Computed values

[HSE] monoclinic Hf2Mo3Si4 in P21/c, (010) face, 10.0 Å film: workfunction = 3.70 eV
[HSE] Ru3Ir2NiAl2 in P4/mmm, (110) surface, 5.8 Å film: workfunction = 5.01 eV
[GGA-PBEsol] tetragonal Zr2PtGa2 in P4/mbm, (100) face, 13.0 Å film: workfunction = 3.73 eV
[r²SCAN] TaRu2Ge in I4/mmm, (100) surface, 10.3 Å film: workfunction = 4.54 eV
[GGA-PBEsol] tetragonal Zr4PdAu in P4/mmm, (110) face, 4.7 Å film: workfunction = 3.97 eV
[rMS-RPBEl] Ca2Au6Sb, (10-10)-cut slab, about 11 Å thick (on the ordered crystal's own axes): workfunction = 3.64 eV
[r2SCAN+SOC] orthorhombic MoNiSi in Pnma, (100) face, 8.9 Å film: workfunction = 4.83 eV
[r2SCAN+SOC] orthorhombic Ta3Mo in Imma, (001) face, 9.2 Å film: workfunction = 4.93 eV
[GGA-PBEsol] monoclinic Hf2Nb3TiC6 in C2/m, (100) face, 4.8 Å film: workfunction = 3.65 eV
[GGA-PBEsol] Ag2Cu7 in R-3, (11-20) surface, 4.6 Å film (remark: doubtful: the k-mesh, or the interpolation on it, may be too coarse): workfunction = 4.60 eV
[GGA-PBEsol] hexagonal CaCu2Al in P63/mmc, (10-10) face, 10.9 Å film: workfunction = 3.32 eV
[GGA-PBEsol] Mn2FePtNi2 in P4mm, (110) surface, 3.8 Å film: workfunction = 4.70 eV
[HISS] orthorhombic Sr2IrAuIn4 in Amm2, (010) face, 11.2 Å film: workfunction = 3.56 eV
[r²SCAN] orthorhombic Ga3NAsSb in Imm2, (100) face, 7.5 Å film: workfunction = 4.55 eV
[LDA] NbPtS2Te2, atomically thin sheet (remark: doubtful): workfunction = 4.73 eV
[vdW-DF-cx] NbV6Mo2, (001)-cut slab, about 9 Å thick (on the ordered crystal's own axes): workfunction = 3.25 eV
[r²SCAN] W3MoS4Te4, I_S (site 2 of 2) in a sheet, 1 in 12 (remark: doubtful): workfunction = 4.05 eV
[EV93] cubic Hf2MnRh in Fm-3m, (110) face, 11.2 Å film: workfunction = 3.68 eV
[HSE12+SOC] HfTa2MoC4 in C2/m, (010) surface, 4.7 Å film: workfunction = 4.03 eV
[r²SCAN] rhombohedral Ba2PtAl in R3m, (11-20) face, 4.4 Å film: workfunction = 2.41 eV
[HSE] trigonal ScHfN in P3m1, (11-20) face, 6.4 Å film: workfunction = 3.21 eV
[r²SCAN] VFe2Pt2, (001)-cut slab, about 8 Å thick ({110} on the underlying tetragonal axes) (remark: doubtful): workfunction = 4.68 eV
[r²SCAN] tetragonal Pt4PdZn5 in P4/mmm, (110) face, 4.0 Å film: workfunction = 4.81 eV
[LDA] tetragonal NbV4W5 in P4/mmm, (110) face, 4.4 Å film: workfunction = 4.49 eV